Calculated properties

Compound & System & Functional & Remark & Initial-state part of the C 1s shift (relative to the mean line inside the 4H-SiC without the defect) [eV] & Final-state (screening) part of the C 1s shift (relative to the mean line inside the 4H-SiC without the defect) [eV] \\
\hline
SiO2 on 4H-SiC(11-20) & C atom (bonded to 1 C at 1.57 Å and 3 Si at 1.91 to 1.96 Å; 1.7 Å from the defect's centre; 5.2 Å into the 4H-SiC from the interface) at a Si vacancy (charge +1; spin moment 1 μB; 5.3 Å into the 4H-SiC from the interface) in a stack & PBEsol ΔSCF on HSE06 geometries & atoms' shifts narrowly missed their lab check; one small model of the interface; atoms move off their sites & 1.09 & -0.07 \\